DFT results

Compound, System, Theory, Remark, Result
amorphous-state AlOF, "ligand transfer F* + AlCl3 → Cl* + AlFCl2, which hands Cl to a top Al atom (originally bonded to 4 F and 2 O), 1.39 nm² supercell", rev-vdW-DF2//r²SCAN+rVV10, r2SCAN+rVV10 missed its lab check on barriers; a higher saddle may lie on the way; a more strongly bound state lies off this path; one site of one small amorphous model; the saddle covers only part of the step; the saddle may be that of another motion; the starting site has a lower form, "highest overall barrier between any state and a later state, with the desorption step counted 1.53 eV"
inward migration of nitrogen at the stepped (211) surface of iridium, "5.5 N/nm² adlayer (4/cell), weakest-bound atom, subsurface ≤ 2.15 Å deep → 2.15–4.3 Å deep, most stable site of each range, rest on the surface", r²SCAN+rVV10 on rescaled rev-vdW-DF2 geometries, not checked against measurements, overall ΔE‡ (no ZPE correction) 2.63 eV